Simulation summary

crystal, case, theory, remark, ¹¹⁵In C_Q [MHz], asymmetry ηQ of the quadrupole coupling tensor
amorphous InGaZnO4, "In atom (bonded to 5 O; to 6 O without the defect; 2.20 Å from the defect) at an O vacancy (charge +2; the missing O was bonded to 1 In and 3 Zn; nearest metals Zn at 2.2 Å, In at 2.2 Å, Zn at 2.4 Å, Zn at 2.5 Å and Zn at 3.3 Å)", r²SCAN, "such values missed their lab check, which had only other elements; a learned potential made the glass; the sign means little, as η is near 1", 146, 0.90